AlN(0001) with 3/4 ML of F (1 ML = one per top-layer Al atom), surface Al atom (bonded to F and 3 N; 1.8 Å below the adsorbate-free surface's top heavy atom; Al-F 1.66 Å, Al-N 1.87 to 1.90 Å; one of 2 alike) beside intact adsorbed AlCl3, adsorbed at a surface density of 1.00 × 10¹⁴ per cm² by r2SCAN ΔSCF on r2SCAN+rVV10 geometries (remark: its lab check passed, but had no case like this; the slab has an unscreened polarization field; partly dissociated, with a bond stretched by over 18%; at best metastable, as a reacted form is lower; a bond of the surface opens) → final-state component of the Al 2p3/2 CLS (referenced to the substrate line) 0.40 eV